Computed values

La5Ru2 (P-1), Au replacing Ru (Au_Ru), 1 in every 8 substituted by r2SCAN meta-GGA -> lattice parameter a 6.848 Å, lattice parameter b 7.350 Å, c-axis length 9.158 Å, average of the 7 shortest interatomic distances from the doping site 3.154 Å, relative change in volume per atom 1.430 %
InGa2As3 (Pmm2), Pb replacing Ga (Pb_Ga) (site 2 of 3), 1 in every 8 substituted by r2SCAN meta-GGA -> lattice parameter a 4.167 Å, lattice parameter b 12.47 Å, c-axis length 5.897 Å, average of the 4 shortest interatomic distances from the doping site 2.747 Å, relative change in volume per atom 4.032 %
wurtzite-stannite copper zinc germanium sulfide, Cl replacing S (Cl_S) (site 1 of 3), 1 in every 16 substituted by r2SCAN meta-GGA -> lattice parameter a 7.408 Å, lattice parameter b 6.570 Å, c-axis length 6.198 Å, average of the 4 shortest interatomic distances from the doping site 2.533 Å, relative change in volume per atom 1.744 %
HfTiAu10Zn8 (I4/mmm) by r2SCAN meta-GGA (remark: doubtful: the k-mesh, or the interpolation on it, may be too coarse) -> lattice parameter a 4.415 Å, c-axis length 33.14 Å
Ta2CN (P-6m2), O replacing N (O_N) (site 2 of 2), 25% O substitution by r2SCAN meta-GGA -> lattice parameter a 2.987 Å, c-axis length 23.11 Å, average of the 6 shortest interatomic distances from the doping site 2.302 Å, relative change in volume per atom 0.451 %
Ga2Al3N3P2 (R3m), Mg replacing Al (Mg_Al) (next to 1 N), 1 in every 12 substituted by r2SCAN meta-GGA -> lattice parameter a 3.378 Å, c-axis length 43.06 Å, average distance from the dopant site to its nearest neighbor 1.989 Å, relative change in volume per atom -0.198 %
La2YScO6 (P21/c) by r2SCAN meta-GGA -> lattice parameter a 5.777 Å, lattice parameter b 5.960 Å, c-axis length 10.10 Å, calculated density 5.890 g cm⁻³, mean NN distance 2.186 Å, angle β between the conventional lattice vectors a and c 124.6 deg
CsClF6 (R-3) by HSE06 hybrid DFT -> lattice parameter a 7.940 Å, c-axis length 8.014 Å, calculated density 3.215 g cm⁻³, mean NN distance 1.950 Å, mean separation ⟨d⟩ between chlorine and its 6 closest neighbors 1.772 Å